Computed values

We ran HSE06 on the (1 0 0) face of ScCoC₂ in P4/nmm, No. 129 (8.3 Å thick layer) and found that its calculated E_g is 0.00 eV.
When the (1 1 0) face of Ti₂TaMn in P4/mmm, No. 123 (12.6 Å thick layer) is calculated with optB88-vdW, the work function is 4.66 eV.
We ran r2SCAN on Si substituting for Al (next to 3 Sb and 1 Se) in Al5Sb3Se3 in Pmm2 (3.33% Si) and found that its calculated maximum gap around the Fermi energy is 1.166 eV and its calculated ε(lowest unoccupied) − ε(highest occupied) is 0.000 eV.
We ran PET-OMat-S (machine-learned potential) on Ti₂Ru₄Ni₂Al₃Si in I4mm, No. 107 and found that its mean atomic volume is 13.4 Å3/atom.
When a neutral Ge-site vacancy (V(Ge)) (3-fold site) in Sr₂PdGe₂ in C2/m, No. 12 (30-atom cell, chemical potentials of the pure elements) is calculated with r2SCAN, the E_form is 1.73 eV.
We ran HSE12+SOC on a sheet of Pt2SSe2Te in P21 (4 layers) and found that its calculated E_g is 1.11 eV.
When the (11-20) surface of MgSc2N in P63/mmc (8.0 Å film) is calculated with r2SCAN, the calculated E_g is 0.00 eV.
When In₂GaPSb₂ in P3m1, No. 156 is calculated with TASK (remark: doubtful: the gap is so narrow that the bands may be crossed or inverted), the calculated smallest direct gap is 0.052 eV.
When the neutral O interstitial (Oᵢ) in Pd₅CuAl₆ in P2/m, No. 10 (24-atom simulation cell) is calculated with PBEsol, the N(E) within ~0.4 eV of E_F is 0.261 states/eV per atom.
We ran r2SCAN on Y substituting for Nb in delta′-NbN in P63/mmc (1 in 18) and found that its lattice parameter a is 2.994 Å, its length of lattice vector c is 5.571 Å, its mean dopant-site bond length (CN = 6) is 2.316 Å and its lattice volume change on a per-atom basis is 1.475 %.
We ran PET-OMat-S (machine-learned potential) on Ti4Fe3Ir in P4/mmm and found that its mean atomic volume is 13.5 Å3/atom.
When a neutral Ga-on-Zn antisite (site 3 of 4) in Zn7Ga3 in P-1 (30-atom cell) is calculated with mBEEF, the N(E) within ~0.4 eV of E_F is 0.267 states/eV per atom.
We ran rVV10 on Sb substituting for Se (site 7 of 8) in HfZrSn2Se8 in P3m1 (1 in 32) and found that its energy of substitution is 2.34 eV.
We ran MACE-MPA-0 (machine-learned potential) on CaZrAs₂O₈ in C2/m, No. 12 and found that its Hill shear modulus is 35.86 GPa, its Young's modulus (Voigt–Reuss–Hill average) is 89.15 GPa, its max. Γ phonon freq. (computed cell) is 887.8 cm^-1, its Poisson's ratio (Hill) is 0.243, its speed of sound (longitudinal, polycrystalline) is 5.294 km s⁻¹ and its v_t (polycrystal) is 3.084 km s⁻¹.
We ran PBEsol on YPtGa₄ in Cmcm, No. 63 (remark: without LO-TO splitting) and found that its top zone-centre optical mode is 254 cm^-1.
When Sr₅CaO₆ in C2/m, No. 12 is calculated with r2SCAN, the mean atomic volume is 16.7 Å3/atom.
We ran r2SCAN on Pd₂Au₃Sn₂ in C2/m, No. 12 and found that its N(E) within ~0.2 eV of E_F is 0.265 states/eV per atom.
When Cu replacing Ag (Cu(Ag)) in trigonal silver fulminate (AgNCO) (1 of 6 replaced) is calculated with LDA, the calculated maximum gap around the Fermi energy is 2.584 eV and the calculated ε(lowest unoccupied) − ε(highest occupied) is 2.584 eV.
We ran AM05 on Ta2Ru3Al in P4/mmm (remark: doubtful: it includes the strain energy of another functional's geometry) and found that its formation energy per atom is -0.52 eV per atom.
We ran LDA on Bi substituting for Se (site 4 of 4) in SnPtSe4 in P-3m1 (1 in 24) and found that its N(E) within ~0.4 eV of E_F is 0.321 states/eV per atom.
When the (001) surface of PtAu8 in I4/mmm (8.1 Å film) is calculated with r2SCAN, the N(E) within ~0.2 eV of E_F is 0.289 states/eV per atom.
When MnZnGa₄O₈ in F4̄3m, No. 216 is calculated with rSCAN, the net magnetic moment μ is 0.36 μB/atom.
We ran r2SCAN on Sr substituting for U in U2PtC2 in I4/mmm (1 in 10) and found that its N(E) within ~0.4 eV of E_F is 0.957 states/eV per atom, its spin polarization P close to the Fermi level is 62.01 %, its M_tot per cell is 12.81 Bohr magnetons and its max. atomic spin moment m_s is 1.540 Bohr magnetons.
When Y2AuAg3 in P4mm is calculated with r2SCAN, the formation energy per atom is -0.50 eV per atom.